DFT results

| formula | symmetry | system | theory | elastic Debye temperature [K] |
|---|---|---|---|---|
| NbMo6Cr | No. 65 | - | DFT (PBEsol) | 464.5 |
| CdZn4SSe4 | I-4m2 | - | DFT (PBEsol) | 259.1 |
| Ca4BiS2Cl | No. 139 | - | DFT (r2SCAN) | 318.6 |
| Cs5AuO2S | No. 123 | - | DFT (PBEsol) | 131.6 |
| CaLa3Se4 | No. 65 | - | DFT (PBEsol) | 271.8 |
| SrZnSi | P-6m2 | on the lattice of LaZnSi | DFT (r2SCAN) | 382.3 |
| C4H14I2CoN2O6 | No. 14 | - | DFT (r2SCAN) | 228.3 |
| Y5P4S | No. 71 | - | DFT (PBEsol) | 442.1 |